LC-ωPBE-D3(BJ)/SMD//B3LYP-D4 gives H3PO4-mediated Si–N bond cleavage in the Si(NH2)3-NH2 cluster model of SiN_x in water (3 additional explicit waters, etchant concentration 1 mol/L, associative mechanism, alternative to the lowest-energy path located) (remark: this method missed its lab check; ωB97M-V's Si-N barriers are far below those from measured etch rates) a Gibbs energy barrier at 25 °C (largest rise from the reactants or any minimum reached first) of 49.3 kJ/mol. PBE0-D3(BJ)/SMD//B3LYP-D4 predicts that the aqueous cleavage of the Si-N bond of Si(NH2)2F-NHSiH3 (a cluster model of silicon nitride) by OH⁻ with N(CH3)4⁺ (3 further explicit waters, etchant at 1 mol/L, its parts already together, associative path) (remark: this method missed its lab check; probably overstates the barrier, as another protonated group would leave first; ωB97M-V's Si-N barriers are far below those from measured etch rates) has a Gibbs energy barrier at 25 °C (largest rise from the reactants or any minimum reached first, even off the path) of 49.0 kJ/mol and a log10 of the Eyring rate per bond in s⁻¹ (25 °C, 1 mol/L of preassociated etchant) of 4.2. LC-ωPBE-D3(BJ)/SMD//B3LYP-D4 predicts that the cleavage by aqueous HF2⁻ of the Si–N bond in the hydrogen-rich nitride or polysilazane cluster model SiH3-NHSiH3 (3 additional explicit waters, etchant concentration 1 mol/L, associative mechanism, alternative to the lowest-energy path located) (remark: this method missed its lab check; rough, as a constrained structure stands in for a saddle; ωB97M-V's Si-N barriers are far below those from measured etch rates) has a Gibbs energy barrier at 25 °C (largest rise from the reactants or any minimum reached first) of 56.9 kJ/mol. ωB97M-V/C-PCM//B3LYP-D4 predicts that the aqueous cleavage of the Si-H bond of Si(OSiH3)3-H (a cluster model of silicon's native oxide) by HF (3 further explicit waters, etchant at 1 mol/L, associative path) (remark: this method missed its lab check) has a Gibbs energy barrier at 25 °C (largest rise from the reactants or any minimum reached first) of 91.8 kJ/mol and a log10 of the Eyring rate per bond in s⁻¹ (25 °C, 1 mol/L of etchant) of -3.3.